When CoZrGe(001) surface (P4/nmm) (film thickness 12.8 Å) is calculated with DFT-LDA, the density of states within about 0.2 eV of the Fermi level is 0.828 states/eV per atom.

When Ga2Zn2Mn3 (C2/m) is calculated with PET-OMat-S (machine-learned potential) (remark: without LO-TO splitting), the highest zone-center phonon frequency is 229 cm-1.

We ran OFR2 on hafnium incorporated on the aluminum sublattice in tetragonal AlPt3 (P4/mbm) (substitution level 1/8) (remark: doubtful: it includes the strain energy of another functional's geometry) and found that its substitution energy is -1.39 eV.

We ran r2SCAN+SOC on Ba2CN2I2 (C2/m) (remark: doubtful: it includes the strain energy of another functional's geometry) and found that its formation energy is -1.52 eV/atom.

When a neutral As-on-Ga antisite in Ga2AlAs3 (I-4m2) (30-atom cell) is calculated with r2SCAN meta-GGA, the mean outward shift of the defect site's first shell of neighbours is 0.143 Å and the largest shift of a host atom is 0.162 Å.

When Ru2BaGe2(100) surface (Fddd) (film thickness 6.3 Å) is calculated with DFT (PBEsol), the density of states within about 0.2 eV of the Fermi level is 0.867 states/eV per atom.

We ran PET-OMat-S (machine-learned potential) on Pd4V3Ta (I4mm) and found that its shear modulus (Hill average) is 33.77 GPa, its Young's modulus (Hill average) is 95.37 GPa, its highest zone-centre vibration of the computed cell is 251.1 cm⁻¹, its energy of mixing from TaPd and VPd in the P4/nmm structure is 17.46 meV/atom, its Poisson's ratio (Hill average) is 0.412 and its longitudinal speed of sound in a polycrystal is 4.639 km/s.

We ran HSE06 hybrid DFT on a neutral O interstitial in Ca2Cu3AlGe4 (P-4m2) (30-atom cell, from the pure elements) (remark: doubtful: it includes the strain energy of another functional's geometry) and found that its formation energy is -1.97 eV.

When selenium incorporated on the bromine sublattice in a sheet of ScBr3 (4.17% Se doping) is calculated with sX-LDA, the ionization energy is 7.61 eV.

We ran PET-OMat-S (machine-learned potential) on AlZrMg (P-62m) and found that its bulk modulus is 81 GPa.

We ran HISS on the (001) surface of BaCdS2 (Pnma) (20.7 Å film) and found that its theoretical band gap is 2.85 eV.

When dhcp FeH is calculated with HSE06 hybrid DFT, the theoretical band gap is 0.00 eV.

When CdMn3Mg4S4Te4 (Cm) is calculated with r2SCAN meta-GGA, the net magnetic moment is 0.94 μB/atom.

We ran HSE06 hybrid DFT on CuCo5Ti4(110) surface (P4/mmm) (film thickness 8.4 Å) and found that its work function is 4.44 eV.

When F substituting for O (5-fold site) in Na2AuCoO4 (Amm2) (1 in 16) is calculated with HSE06 hybrid DFT (remark: not the ground state), the lattice constant a is 5.673 Å, the lattice constant b is 3.662 Å, the lattice constant c is 11.13 Å and the change in volume per atom is 0.701 %.

We ran DFT (PBEsol) on Ce5Si3 (I4/mcm) and found that its lattice constant a is 7.636 Å and its lattice constant c is 12.57 Å. As measured, it has a = 7.89, c = 13.77 Å.

When W2TaTi (F-43m) is calculated with r2SCAN meta-GGA, the formation energy is -0.02 eV/atom.

We ran r2SCAN meta-GGA on gold incorporated on the titanium sublattice in L12 Pt3Ti (Pm-3m) (11.1% Au doping) and found that its lattice constant a is 3.927 Å, its mean distance from the doped site to its 12 nearest neighbours is 2.845 Å and its change in volume per atom is 0.440 %.

We ran r2SCAN meta-GGA on CoKRb2H6 (Fm-3m) and found that its lattice constant a is 8.359 Å.

When U2Cs2O7 (C2/m) is calculated with RS-DDH, the theoretical widest gap near the Fermi level is 4.443 eV and the theoretical gap between filled and empty levels is 4.443 eV.

We ran WC on ZnBeTe2(110) surface (I-42d) (film thickness 8.3 Å) (remark: doubtful: it includes the strain energy of another functional's geometry) and found that its surface energy is 0.49 J/m2.

We ran r2SCAN+SOC on NbZr2Hf2N5(110) surface (I4mm) (film thickness 9.0 Å) and found that its work function is 2.18 eV.

We ran DD-RSH-CAM on antimony incorporated on the arsenic sublattice in Ga3P2As (C2/m) (substitution level 1/6) and found that its theoretical widest gap near the Fermi level is 0.968 eV and its theoretical gap between filled and empty levels is 0.968 eV.

We ran r2SCAN meta-GGA on a neutral zirconium vacancy defect in RuZr2Ge2 (P4/mbm) (periodic cell with 30 atoms) and found that its mean outward shift of the defect site's first shell of neighbours is -0.031 Å and its largest shift of a host atom is 0.226 Å.